Calculations on LiBeSb (P6$_{3}$mc, #186) with r²SCAN yield an ε(0) of 17.
Calculations on KAuMoO$_{4}$ (C2/c, #15) with r2SCAN+rVV10 yield an ε(0) of 5.
With r2SCAN+rVV10, we obtain for K$_{2}$Ni$_{3}$Te$_{4}$ (Fmmm, #69) an ε(0) of 13.
Calculations on KNa$_{2}$GaO$_{3}$ (Pnma, #62) with r²SCAN yield an ε(0) of 13.
With r2SCAN+rVV10, we obtain for LuScW$_{2}$N$_{6}$ (C2/c, #15) an ε(0) of 17.
With HSE, we obtain for SrBiO2Br (Cmcm) an ε(0) of 14.
With r2SCAN+rVV10, we obtain for NbBO$_{4}$ (I4$_{1}$/amd, #141) an ε(0) of 16.
With HSE, we obtain for NaBeAs (P6$_{3}$/mmc, #194) an ε(0) of 11.